Formula; Space group; System; Method; Remark; Result
gas-phase dissociative electron attachment e⁻ + GaMe2(GeH3) → GaMe2 + GeH3⁻; -; -; B2GP-PLYP-D3(BJ)//ωB97X-D3(BJ); not checked against measurements; thermochemical reaction threshold ΔE(0 K) 1.42 eV
symmetric [001] tilt boundary Σ5(310) in fcc Au; -; -; PBEsol + Landauer transport; the same calculation in r2SCAN missed its lab check; "RA product 0.233 fΩ m²; mean electron reflectance 17.1 %; Landauer conductance divided by cross-sectional area 0.7360 ×10¹⁵ S/m²"
Be + Te system (two neutral atoms in free space); -; collision treated classically, repulsive wall only, lowest state found, as a function of relative translational energy; scalar-relativistic LDA; not checked against measurements; "σMT(E = 100 eV) 2.52 Å²; σMT(E = 300 eV) 1.37 Å²; σMT(E = 1000 eV) 0.610 Å²; σMT(E = 3000 eV) 0.251 Å²"
Ni3Bi2S2; C2/m; r2SCAN structure, axes c < b < a; HSE06 + Boltzmann transport with a constant mean free path; the same calculation in r2SCAN missed its lab check; "Hall carrier density at 295 K from the absolute value of the average Hall coefficient 4.07 ×10²² cm⁻³; Hall-effect mobility at 295 K per nm of carrier mean free path 0.717 cm²/(V s)"